Simulation summary

ScFe3Si2 (No. 191) by r²SCAN → density 5.54 g/cm³, energy above competing phases 6 meV/atom, cohesive energy 5.03 eV/atom, states at Fermi level 0.17 per eV per atom